* Cu4As6N12O (space group I-43m): PBEsol+DMFT largest lasting moment of a d shell in the paramagnet 0.920 μB, largest instantaneous moment of a d shell 0.972 μB
* Sc4Co2NiZn (space group R-3m, No. 166), +1.5% uniaxial strain along [1-100]: PBEsol+DMFT largest lasting moment of a d shell in the paramagnet 0.287 μB, largest instantaneous moment of a d shell 1.440 μB, mass enhancement of the quasiparticles 1.338
* BaSrCo4P8 (space group P4/mmm, No. 123), +2% biaxial strain in the (001) plane: PBEsol+DMFT largest lasting moment of a d shell in the paramagnet 0.197 μB, largest instantaneous moment of a d shell 1.367 μB, mass enhancement of the quasiparticles 1.292
* Fe5Pt4Ni (space group Pmmm, No. 47): PBEsol+DMFT largest lasting moment of a d shell in the paramagnet 2.489 μB, largest instantaneous moment of a d shell 2.752 μB
* MgMnSe2 (space group P-4m2, No. 115), at 3 GPa: PBEsol+DMFT largest lasting moment of a d shell in the paramagnet 4.781 μB, largest instantaneous moment of a d shell 4.804 μB
* InCrO2 (space group C2/m): PBEsol+DMFT largest lasting moment of a d shell in the paramagnet 2.908 μB, largest instantaneous moment of a d shell 3.055 μB
* Cr2Ru3Ga (space group P4/mmm): PBEsol+DMFT largest lasting moment of a d shell in the paramagnet 1.224 μB, largest instantaneous moment of a d shell 2.334 μB, mass enhancement of the quasiparticles 1.955
* Ti2TaSn (space group P42/mmc), +2% biaxial strain in the (001) plane: PBEsol+DMFT largest lasting moment of a d shell in the paramagnet 0.376 μB, largest instantaneous moment of a d shell 1.685 μB, mass enhancement of the quasiparticles 1.280
* CoGe2 (space group P42/mnm): PBEsol+DMFT largest lasting moment of a d shell in the paramagnet 0.164 μB, largest instantaneous moment of a d shell 1.346 μB, mass enhancement of the quasiparticles 1.260
* V2MoS8 (space group Cmm2, No. 35), at 0.5 GPa: PBEsol+DMFT largest lasting moment of a d shell in the paramagnet 0.104 μB, largest instantaneous moment of a d shell 1.739 μB, mass enhancement of the quasiparticles 1.094
* FeNi7 (space group P-6m2, No. 187): PBEsol+DMFT largest lasting moment of a d shell in the paramagnet 2.577 μB, largest instantaneous moment of a d shell 2.796 μB
* MoSbO5 (space group C2/c, No. 15), at 4 GPa: PBEsol+DMFT largest lasting moment of a d shell in the paramagnet 0.400 μB, largest instantaneous moment of a d shell 1.615 μB, mass enhancement of the quasiparticles 1.983
* Sn2TiSe6 (space group P-31m, No. 162): PBEsol+DMFT largest lasting moment of a d shell in the paramagnet 0.076 μB, largest instantaneous moment of a d shell 1.413 μB, mass enhancement of the quasiparticles 1.058
* 2H delafossite CuAlO2, +1.5% biaxial strain in the (10-10) plane, other dimensions held: PBEsol+DMFT largest lasting moment of a d shell in the paramagnet 0.000 μB, largest instantaneous moment of a d shell 0.353 μB
* CrPd2Ag (space group P4/mmm, No. 123), at 8 GPa: PBEsol+DMFT largest lasting moment of a d shell in the paramagnet 4.199 μB, largest instantaneous moment of a d shell 4.307 μB
* Fe9Ge (space group C2/m, No. 12), +0.8% uniaxial strain along [001]: PBEsol+DMFT largest lasting moment of a d shell in the paramagnet 2.158 μB, largest instantaneous moment of a d shell 2.506 μB
* LiAg2MoO3F3 (space group R3, No. 146): PBEsol+DMFT largest lasting moment of a d shell in the paramagnet 0.047 μB, largest instantaneous moment of a d shell 1.541 μB
* NiPd3 (space group P4/nmm, No. 129): PBEsol+DMFT largest lasting moment of a d shell in the paramagnet 0.576 μB, largest instantaneous moment of a d shell 1.070 μB, mass enhancement of the quasiparticles 1.733
* Ba3TaTi2O9 (space group P-3m1): PBEsol+DMFT largest lasting moment of a d shell in the paramagnet 0.202 μB, largest instantaneous moment of a d shell 1.246 μB, mass enhancement of the quasiparticles 1.336
* Mn2Ag3 (space group I4/mmm, No. 139): PBEsol+DMFT (remark: not the ground state) largest lasting moment of a d shell in the paramagnet 3.885 μB, largest instantaneous moment of a d shell 3.953 μB
* TiFe4Al8 (space group I4/mmm, No. 139), at 5 GPa: PBEsol+DMFT largest lasting moment of a d shell in the paramagnet 0.851 μB, largest instantaneous moment of a d shell 1.833 μB, mass enhancement of the quasiparticles 2.319
* TiNb2In (space group P4_2/mmc, No. 131): PBEsol+DMFT largest lasting moment of a d shell in the paramagnet 0.316 μB, largest instantaneous moment of a d shell 1.765 μB, mass enhancement of the quasiparticles 1.208
* IrPtNiGa (space group P4/nmm, No. 129): PBEsol+DMFT largest lasting moment of a d shell in the paramagnet 0.316 μB, largest instantaneous moment of a d shell 1.054 μB, mass enhancement of the quasiparticles 1.434
* W5MoN6 (space group P3m1, No. 156), +2% biaxial strain in the (0001) plane: PBEsol+DMFT largest lasting moment of a d shell in the paramagnet 0.148 μB, largest instantaneous moment of a d shell 1.761 μB, mass enhancement of the quasiparticles 1.020
* Nb6InGa (space group Pm-3, No. 200), +1.2% uniaxial strain along [111]: PBEsol+DMFT largest lasting moment of a d shell in the paramagnet 0.202 μB, largest instantaneous moment of a d shell 1.746 μB, mass enhancement of the quasiparticles 1.140
* Ti2MoCo (space group Fm-3m, No. 225): PBEsol+DMFT largest lasting moment of a d shell in the paramagnet 0.148 μB, largest instantaneous moment of a d shell 1.708 μB, mass enhancement of the quasiparticles 1.217
* cubic LaTiO3, at 8 GPa: PBEsol+DMFT largest lasting moment of a d shell in the paramagnet 0.169 μB, largest instantaneous moment of a d shell 1.317 μB, mass enhancement of the quasiparticles 1.295
* MoMn2Al5 (space group I4/mmm, No. 139), -3% uniaxial strain along [100]: PBEsol+DMFT largest lasting moment of a d shell in the paramagnet 2.285 μB, largest instantaneous moment of a d shell 2.780 μB
* Ni9ZnSb2 (space group I4/mmm), I4/mmm order with 67% unlike pairs: PBEsol+DMFT largest lasting moment of a d shell in the paramagnet 0.146 μB, largest instantaneous moment of a d shell 0.985 μB, mass enhancement of the quasiparticles 1.644
* YTi2N3 (space group I4/mmm, No. 139), -1% biaxial strain in the (001) plane: PBEsol+DMFT largest lasting moment of a d shell in the paramagnet 0.107 μB, largest instantaneous moment of a d shell 1.419 μB, mass enhancement of the quasiparticles 1.208
* Ba2CoNi3P8 (space group P-4m2, No. 115): PBEsol+DMFT largest lasting moment of a d shell in the paramagnet 0.198 μB, largest instantaneous moment of a d shell 1.366 μB, mass enhancement of the quasiparticles 1.199
* Co8Pt (space group I4/mmm, No. 139): PBEsol+DMFT largest lasting moment of a d shell in the paramagnet 0.896 μB, largest instantaneous moment of a d shell 1.667 μB, mass enhancement of the quasiparticles 2.466